| Formula | Symmetry | Case | Method | Result |
|---|---|---|---|---|
| 1T-CrTe2 | P-3m1 | - | r2SCAN+rVV10 | DOS near E_F (about ±0.2 eV) 0.420 states/eV per atom; Fermi-surface average of v_F 6.395 10⁵ m/s; DOS spin polarization near E_F 32.02 %; largest local spin magnetic moment μ_spin 3.065 μ_B |
| (110)-oriented quaternary Heusler RuFeCoSi surface | - | slab thickness = 6.0 Å | LDA | DOS near E_F (about ±0.2 eV) 1.057 states/eV per atom; DOS spin polarization near E_F -9.73 %; largest local spin magnetic moment μ_spin 2.710 μ_B |
| (100)-oriented Co2HfSi2 surface | No. 139 | slab thickness = 7.4 Å | GGA-PBE | DOS near E_F (about ±0.2 eV) 0.969 states/eV per atom |
| (100)-oriented BaCu2As2 surface | No. 139 | slab thickness = 10.5 Å | GGA-PBEsol | DOS near E_F (about ±0.2 eV) 0.519 states/eV per atom |